formula	case	theory	remark	net per-cycle Mo growth at 100 °C [atoms/nm²]	net per-cycle Mo growth at 200 °C [atoms/nm²]	net per-cycle Mo growth at 300 °C [atoms/nm²]
thermal ALD of Mo on Mo(110) using Mo(acac)3 and H2O2	doses: 10 Pa for 2 s then 100 Pa for 10 s, with 5 s purges, acac: acetylacetonate	a mean-field microkinetic model on RPBE//rev-vdW-DF2 (worse than guessing on published processes)	this model missed its lab check; the precursor already loosens a ligand as it lands; the model has no sink for the precursor's carbon, so any that stays limits growth; saturation is unsure, as dense layers rebuild the surface; no growth of Mo, with solid Mo4O11 favoured; that may be false, as this functional puts deposition too far uphill	0.00	0.00	0.00